Crystal & Symmetry & System & observed & Theory & Remark & Result \\
\hline
CuSn2GaO4 & C2/m & neutral Cu-on-Sn antisite, 32-atom cell & - & HSE06 & - & theoretical energy separation between the highest filled and lowest empty states 1.260 eV; total spin magnetic moment of the cell 1 μ_B; largest local spin magnetic moment μ_spin 0.705 μ_B \\
ilmenite-type lithium metaniobate & - & Si replacing O (Si_O), sublattice concentration 1/24 & undoped LiNbO3 (trigonal, R3c): band gap = 4.0 eV & HSE06 & - & theoretical largest Eg near the Fermi energy 2.765 eV; theoretical energy separation between the highest filled and lowest empty states 1.744 eV \\
Ag2BaSSe3V & #1 & - & - & SevenNet-l3i5 (machine-learned potential) & doubtful: it relaxed to a cell whose proportions differ from the given one's by over 8% & bulk modulus B0 25 GPa \\
N2PU2 & #164 & (10-11) surface plane, 11.6 Å slab & - & PBEsol & - & total magnetic moment per atom 0.4 μB per atom \\
V & - & (0001) film, about 11 Å thick & - & vdW-DF2 & - & DOS near EF (about ±0.2 eV) 1.510 states/eV per atom \\
Ca2Cl5Rb & #71 & (100) surface plane, 6.3 Å slab & - & HSE06 & - & theoretical Eg (direct) 5.169 eV \\
AsBaO6V & #149 & - & - & HSE06 & - & theoretical band-gap energy 3.0 eV \\
La2Pd6Zn & #164 & (10-10) surface plane, 9.9 Å slab & - & r²SCAN & - & theoretical band-gap energy 0.0 eV \\
Fe5Sn & #164 & (10-10) surface plane, 7.1 Å slab & - & PET-OMat-S (machine-learned potential) & - & surface energy 2.0 J/m^2 \\
copper gallium ditelluride (CuGaTe2) & #156 & As replacing Te (As_Te) (next to 3 Cu and 1 Ga), sublattice concentration 1/18 & - & PBEsol & - & substitutional energy 0.4 eV \\
InGa3Te3S & P3m1 & neutral In-on-S antisite, 32-atom cell, from the pure elements & - & r2SCAN+D3(BJ) & - & defect formation enthalpy ΔHf 3.2 eV \\
CsF3Na2 & #71 & (010) surface plane, 6.9 Å slab & - & r2SCAN+SOC & - & surface energy 0.3 J/m^2 \\
VMoRu & P4/nmm & (101) surface, 11.5 Å film & - & SOGGA & - & DOS near EF (about ±0.2 eV) 0.887 states/eV per atom \\
Al12NiRu & #38 & neutral antisite Ru on the Al sublattice (Ru_Al) (next to 10 Al and 1 Ru), 42-atom supercell, referenced to the pure elements & - & LDA & doubtful: it includes the strain energy of another functional's geometry & defect formation enthalpy ΔHf -1.7 eV \\
O6ThTiZr & #8 & (010) surface plane, 3.9 Å slab & - & HISS & - & theoretical Eg (direct) 6.218 eV \\
TaNbGe4 & C2/m & (110) surface, 9.4 Å film & - & PBEsol+SOC & - & vacuum work function 4.8 eV \\
In3Al4AsSb6 & R3m & - & - & PBEsol0 & - & theoretical largest Eg near the Fermi energy 0.938 eV; theoretical energy separation between the highest filled and lowest empty states 0.938 eV \\
Ca2In2Bi3 & C2/m & (100) surface, 8.1 Å film & - & optB88-vdW & doubtful: it includes the strain energy of another functional's geometry & surface energy 0.5 J/m^2 \\
IrTa & #123 & neutral antisite Ta on the Ir sublattice (Ta_Ir), 32-site supercell & - & r2SCAN+SOC & - & DOS near EF (about ±0.4 eV) 0.658 states/eV per atom \\
La4N4STe3Ti2 & #38 & - & - & HSE06 & - & mean nearest-neighbour distance of Te 3.063 Å \\
Ge2HfTa2Ti & #107 & Nb replacing Ta (Nb_Ta), sublattice concentration 1/10 & - & PBEsol & - & DOS near EF (about ±0.4 eV) 0.538 states/eV per atom \\
half-Heusler RhSbTh & - & - & - & B3PW91 & - & theoretical largest Eg near the Fermi energy 1.610 eV; theoretical energy separation between the highest filled and lowest empty states 1.610 eV \\
ditantalum pentoxide (Ta2O5) & #59 & As replacing O (As_O) (site 1 of 3), 5% As substitution & undoped Ta2O5 (phase not stated): band gap = 3.9 eV & HSE06 & - & theoretical largest Eg near the Fermi energy 1.629 eV; theoretical energy separation between the highest filled and lowest empty states 1.629 eV; total spin magnetic moment of the cell 1 μ_B; largest local spin magnetic moment μ_spin 0.417 μ_B \\
AgInSr & #189 & (10-10) surface plane, 13.5 Å slab & - & r²SCAN & - & ⟨dNN⟩ 3.032 Å; slab thickness between the outermost nuclei 12.36 Å; shortest nearest-neighbor distance 2.909 Å \\
K2PbSeTe & #11 & - & - & HSE06 & - & enthalpy of formation -0.9 eV per atom \\
CuSTeY & #14 & (010) surface plane, 11.0 Å slab & - & HSE06 & - & surface energy 0.8 J/m^2 \\
Mg2SeTe & #166 & - & - & PBEsol & - & average volume per atom 23 Å^3/atom \\
LaPd2Sb2 & Cmme & Y substituting for La, 1 in 6 & - & r²SCAN & - & DOS near EF (about ±0.4 eV) 0.382 states/eV per atom \\
K2HF & R-3m & - & - & SevenNet-0 (machine-learned potential) & - & enthalpy of formation -1.4 eV per atom \\
Bi2Cu2O4Te2Y & #139 & neutral Bi-site vacancy (V_Bi), 33-atom supercell, referenced to the pure elements & - & SevenNet-0 (machine-learned potential) & doubtful: it includes the strain energy of another functional's geometry & defect formation enthalpy ΔHf 4.1 eV \\
Au3BiPd12 & #123 & Li replacing Pd (Li_Pd) (site 3 of 5), sublattice concentration 1/24 & - & r²SCAN & - & substitutional energy -1.1 eV \\
tungstia (WO3) & #113 & Ir replacing W (Ir_W), sublattice concentration 1/8 & - & optB88-vdW & doubtful: it includes the strain energy of another functional's geometry & substitutional energy 7.6 eV \\